Crystal  Symmetry  System  Functional  Remark  Result
MoSSe  P6<sub>3</sub>mc, No. 186  -  optB88-vdW  -  volume 19.7 Å³/atom
ordered Sn<sub>0.5</sub>Si<sub>0.5</sub>O<sub>2</sub>  F-43m, No. 216  -  RPBE  doubtful  hole mass (harmonic mean over directions) 2.562 m_e
PbGeSSe  Pmn2<sub>1</sub>, No. 31  +3% shear strain between [001] and [100]  PBEsol  -  electron effective mass 0.23 m_e
ScTaFe<sub>2</sub>  Fm-3m, No. 225  on the lattice of TiTaFe2  PBEsol  doubtful  density of states within about 0.2 eV of the Fermi level 0.283 states/eV per atom
CaCdBe<sub>6</sub>S<sub>8</sub>  P-42m, No. 111  -  PBE  -  formation energy -0.94 eV/atom
Sn<sub>3</sub>SeTe<sub>2</sub>  I4/mmm, No. 139  -  PBEsol  -  density 6.468 g/cm³; mean distance to the nearest neighbour 3.029 Å; lattice constant a 4.376 Å; lattice constant c 18.51 Å; mean distance from the Sn site to its 6 nearest neighbours 3.093 Å
ordered SrHf<sub>0.5</sub>Ti<sub>0.5</sub>O<sub>3</sub>  P4/mmm, No. 123  -  r2SCAN  doubtful: it includes the strain energy of another functional's geometry  formation energy -3.59 eV/atom
ordered Sr<sub>0.5</sub>Ca<sub>0.5</sub>TiO<sub>3</sub>  I-42m, No. 121  -1.2% biaxial strain in the (001) plane  BLYP  doubtful  electron effective mass 0.86 m_e
TaTi2KO6  P4mm, No. 99  at 10 GPa  PET-OMat-S (machine-learned potential)  not the ground state  volume 12.0 Å³/atom
Ba<sub>2</sub>ZnSeO<sub>6</sub>  Fm-3m, No. 225  -  MACE-MPA-0 (machine-learned potential)  -  volume 13.3 Å³/atom
CuAlTe2  R-3m  -  PBE  -  density of states within about 0.2 eV of the Fermi level 0.472 states/eV per atom; mean Fermi velocity 5.626 10⁵ m/s
ordered Cd<sub>2</sub>Ge<sub>0.5</sub>Si<sub>0.5</sub>O<sub>4</sub>  P3m1, No. 156  -  PW91  doubtful: it includes the strain energy of another functional's geometry  formation energy -1.53 eV/atom